Formula; Symmetry; System; Method; Result
KCoO2; P4/nmm; -; r2SCAN+U; formation energy -1.44 eV/atom
KCaBi; P4/nmm; -; HSE06 hybrid DFT; volume 41.1 Å³/atom
orthorhombic BeMnB; Cmcm; -; r2SCAN meta-GGA; "shear modulus 185 GPa; Young's modulus 437 GPa"
monoclinic OsBiO₄; C2/c; transition: Néel; r2SCAN linear response; "Curie-Weiss temperature by linear response -552 K; magnon bandwidth by linear response 146 meV; magnon speed by linear response 63.9 km/s"
hexagonal ScBC; P6₃/mmc; -; r2SCAN meta-GGA; formation energy -0.66 eV/atom
monoclinic MnBaO₂; P2₁/c; -; r2SCAN+U; formation energy -2.44 eV/atom
trigonal Hf₂CN₄; P-3m1; -; r2SCAN+rVV10; "density 8.27 g/cm³; cohesive energy 7.09 eV/atom"
orthorhombic RuRbClF₄; Ima2; -; r2SCAN meta-GGA; formation energy -2.11 eV/atom
FeTiO(PO4); C2/c; -; r2SCAN+U; "largest atomic moment 3.51 μB; magnetisation 0.00 T; lead of parallel spins over the best other order -1 meV per magnetic atom"
NH4PBr4; P-1; -; r2SCAN+D4; volume 21.0 Å³/atom
Li2MgTiO4; Aem2; -; r2SCAN meta-GGA; net magnetic moment 0.00 μB/atom
hexagonal Li₉Ge₂B; P6/mmm; -; r2SCAN meta-GGA; volume 13.7 Å³/atom